Simulation summary

compound  symmetry  functional  result
LaHBr2  P63/mmc  r2SCAN+rVV10  E_exf per unit area 12.5 meV/Å²; energy cost per atom of exfoliating a layer 45 meV atom⁻¹; IE (monolayer) 7.50 eV; electron affinity EEA of the free-standing monolayer 3.14 eV
PdV₂Te₆  C2/m  r2SCAN+rVV10  E_exf per unit area 24.7 meV/Å²; energy cost per atom of exfoliating a layer 95 meV atom⁻¹; monolayer DOS at EF 0.20 per eV per atom; energy overlap between the valence and conduction bands of a single layer 0.70 eV; monolayer WF 4.81 eV